Calculated properties

| crystal | case | method | remark | E$_{des}$(product) [eV] |
|---|---|---|---|---|
| OH-terminated α-cristobalite SiO$_2$(101) (4.9 single silanols/nm²) | etch step (*O)3Si(OH) + H2O(g) + H2O(g) → (*O)2Si(OH)2 + *OH + H2O(g) (H2O breaking the Si-O back bond, with a second H2O as the proton's relay), 1.63 nm² cell | rev-vdW-DF2//r2SCAN+rVV10 | not checked against measurements; a better way to the gas may need less | 0.36 |